Compound  System  Functional  Remark  Result
a free-standing (110) film of 8 cation layers cut from monoclinic (P21/c) ZrO2  with 1 H2O taken up on each face per 39 Å² cell  one-shot HSE06 on r2SCAN+rVV10 orbitals and geometries  the same calculation in r2SCAN+rVV10 missed its lab check  surface energy (mean of both faces, relative to the crystal and free H2O at 0 K) 0.68 J/m2; energy change from the bare film (per H2O taken up, negative if favorable) -1.667 eV
free-standing (111) slab of polar orthorhombic (Pca21) HfO₂ with 5 cation layers  polar axis: c, biaxial strain: +1.5%, adsorbates per 46 Å² cell: 1 OH⁻ (positive face) + 1 H⁺ (negative face)  r2SCAN+rVV10  not checked against measurements  surface energy (mean of both faces, relative to the equally strained crystal and free H2O at 0 K) 1.37 J/m2; energy relative to the bulk monoclinic (P21/c) phase without strain and free H2O at 0 K 458.2 meV per cation; energy of the equally strained crystal that it was cut from relative to the bulk monoclinic (P21/c) phase without strain 63.2 meV per cation; energy change from the bare film (per pair of charges put on the faces, taking up H2O, negative if favorable) -2.443 eV
a free-standing (010) film of 6 cation layers cut from monoclinic (P21/c) Hf0.5Zr0.5O2  Hf and Zr in alternate planes, with 2 NH3 taken up on each face per 27 Å² cell  r2SCAN+rVV10  not checked against measurements  surface energy (mean of both faces, relative to the crystal and free NH3 at 0 K) 0.71 J/m2; energy relative to the bulk monoclinic (P21/c) phase and free NH3 at 0 K 195.6 meV per cation; energy change from the bare film (per NH3 taken up, negative if favorable) -0.812 eV